Simulation summary

r2SCAN+U predicts that the (11-20) surface of Ce(HCO2)3 (R3m) (ending in O over H, C and O) has a calculated forbidden gap width at the crystal surface of 1.93 eV.
r2SCAN meta-GGA gives the ZrCu2Sr2S5 (10-1) surface (#12) (Cu-terminated, with S beneath) a calculated forbidden gap width at the crystal surface of 0.29 eV.
r2SCAN meta-GGA gives the (01-12) surface of Na2BaMg(PO4)2 (P-3) (ending in O over NaO) a calculated forbidden gap width at the crystal surface of 4.49 eV.
r2SCAN meta-GGA predicts that the BaSiF6 (10-10) surface (#166) (terminated by F (out of 3 F), with 2 F (out of 3 F) and BaSi beneath) has a calculated forbidden gap width at the crystal surface of 7.94 eV.
r2SCAN meta-GGA gives the FeMgCuLaO6 (010) surface (#7) (terminated by 2 O, with MgO beneath) a calculated forbidden gap width at the crystal surface of 0.34 eV.
r2SCAN meta-GGA gives the β-ZnP2 (100) surface (#14) (Zn-terminated, with P beneath) a calculated forbidden gap width at the crystal surface of 0.97 eV.
r2SCAN meta-GGA gives the CdAg2SiSe2S2 (001) surface (#5) (terminated by half a layer of Cd, with Se beneath) a calculated forbidden gap width at the crystal surface of 0.96 eV.
r2SCAN meta-GGA gives the RhSrF6 (10-1) surface (#2) (F-terminated, with F, F and SrRh beneath) a calculated forbidden gap width at the crystal surface of 0.19 eV.
r2SCAN meta-GGA predicts that the W4Gd2O15 (010) surface (#2) (O-terminated, with O and W beneath) has a calculated forbidden gap width at the crystal surface of 3.28 eV.
r2SCAN meta-GGA predicts that the WCuBa2O6 (101) surface (#139) (terminated by half a layer of Cu, with BaO2 beneath) has a calculated forbidden gap width at the crystal surface of 0.55 eV.
r2SCAN meta-GGA gives the NdN (311) surface (#225) (terminated by half a layer of Nd, with N beneath) (remark: 4f levels left out) a calculated forbidden gap width at the crystal surface of 0.12 eV.
r2SCAN meta-GGA gives the Au2SrP4 (013) surface (#70) (P-terminated, with P and SrAu2 beneath) a calculated forbidden gap width at the crystal surface of 0.00 eV.
r2SCAN+rVV10 gives the MnGeS4 (100) surface (#12) (terminated by 2 S, with MnGe beneath) a calculated forbidden gap width at the crystal surface of 0.38 eV.
r2SCAN meta-GGA gives the alpha-NbO5P (001) surface (terminated by O (out of NbO), with Nb (out of NbO) and 4 O beneath) a calculated forbidden gap width at the crystal surface of 3.51 eV.
r2SCAN meta-GGA predicts that the Na2CrO4·4H2O (001) surface (#14) (H-terminated, with half a layer of Na and O beneath) has a calculated forbidden gap width at the crystal surface of 3.53 eV.
r2SCAN meta-GGA predicts that the cotunnite-type SrH2 (100) surface (H-terminated, with H and Sr beneath) has a calculated forbidden gap width at the crystal surface of 3.65 eV.